First-principles data

r2SCAN run on tetragonal K2RaTa2O7 (space group #139) finished: formation energy relative to the convex hull = 0.0 meV per atom, cohesive energy = 6.18 eV atom⁻¹, crystal density = 7.20 g cm⁻³, formation energy E_f calculated with spin–orbit coupling (SOC) = -2.934 eV atom⁻¹
r2SCAN run on tetragonal MnFe4 (space group #87) finished: L* value = 76, a* coordinate in CIELAB color space = 0.00, CIE b* = 3, C*ab = 3
r2SCAN run on hexagonal Er2Ni12As7 (space group #174) finished: interband contribution to ε2 at 0.5 eV = 84, interband contribution to ε2 at 0.75 eV = 51, interband contribution to ε2 at 1 eV = 40, interband contribution to ε2 at 1.25 eV = 28, interband contribution to ε2 at 1.5 eV = 21, interband contribution to ε2 at 2 eV = 16
r2SCAN run on MgCo6As3P (space group Amm2) finished: Co 3d PDOS per atom integrated over occupied states = 8.0, mean energy of the filled cobalt 3d states measured from the Fermi level = -2.05 eV, As 4s PDOS per atom integrated over occupied states = 1.6, mean energy of the filled arsenic 4s states measured from the Fermi level = -12.52 eV, As 4p PDOS per atom integrated over occupied states = 3.8, mean energy of the filled arsenic 4p states measured from the Fermi level = -5.04 eV
r²SCAN+rVV10 run on Ba4AuAsO (space group Cmcm) finished: As 4p PDOS per atom integrated over occupied states = 4.8, mean energy of the filled arsenic 4p states measured from the Fermi level = -1.91 eV, O 2p PDOS per atom integrated over occupied states = 5.3, mean energy of the filled oxygen 2p states measured from the Fermi level = -3.73 eV
r²SCAN+rVV10 run on rhombohedral ordered K1.5Li1.5As (space group #166) finished: absolute value of eQV_zz/h at the arsenic nucleus = 18.1 MHz, As NQR frequency ν_NQR (highest line) = 9.04 MHz
r2SCAN run on monoclinic La2IrSn (space group #11) finished: EFG Vzz (Sn) = 19.8 ×10²¹ V/m², asymmetry parameter of the electric field gradient at Sn = 0.45
r2SCAN run on Y10IrAl3 (space group P63/mmc) finished: mean Bader atomic volume of yttrium = 22.9 Å3, mean Bader atomic volume of iridium = 38.7 Å3, mean Bader atomic volume of aluminum = 37.0 Å3
r2SCAN run on monoclinic CsRbBeF4 (space group #11) finished: elastic stiffness constant C11 = 39.2 GPa, elastic stiffness constant C12 = 11.9 GPa, elastic stiffness constant C13 = 16.8 GPa, elastic stiffness constant C22 = 40.2 GPa, elastic stiffness constant C23 = 16.7 GPa, elastic stiffness constant C33 = 46.9 GPa
r2SCAN run on TaNb3N (space group P2/m) finished: elastic stiffness constant C44 = 90.7 GPa, elastic stiffness constant C55 = 112 GPa, elastic stiffness constant C66 = 74.4 GPa, elastic stiffness constant C15 = -6.4 GPa, elastic stiffness constant C25 = 17.0 GPa, elastic stiffness constant C35 = -3.2 GPa
r²SCAN+rVV10 run on rhombohedral Rb4Nd3SmSe8 (space group #166) finished: hole eff. mass (ab plane) = 0.54 m_0, hole eff. mass (c direction) = 3.1 m_0
r2SCAN run on orthorhombic GaIrSe3 (space group #62) finished: formation energy relative to the convex hull = 0.0 meV per atom, cohesive energy = 4.05 eV atom⁻¹, crystal density = 6.74 g cm⁻³, formation energy E_f calculated with spin–orbit coupling (SOC) = -0.539 eV atom⁻¹
r²SCAN+rVV10 run on monoclinic Ba2CaLaS4 (space group #10) finished: real part of the dielectric constant at a wavelength of 633 nm = 2.5, ε2 at 633 nm = 0.71
r²SCAN+U+rVV10 run on monoclinic Tl2WI2Cl4 (space group #12) finished: Bader partial charge averaged over Tl sites = 0.72 e, Bader partial charge averaged over W sites = 1.92 e, Bader partial charge averaged over I sites = -0.43 e, Bader partial charge averaged over Cl sites = -0.62 e
r²SCAN+U run on YAcFe2O6 (space group Cm) finished: mean Bader atomic volume of yttrium = 13.0 Å3, mean Bader atomic volume of iron = 7.3 Å3, mean Bader atomic volume of actinium = 19.5 Å3, mean Bader atomic volume of oxygen = 12.3 Å3
r²SCAN+rVV10 run on tetragonal Ca3BiTe4 (space group #139) finished: hyperbolic window width = 1.63 eV, interband ε2 averaged over 800–2500 nm = 0.15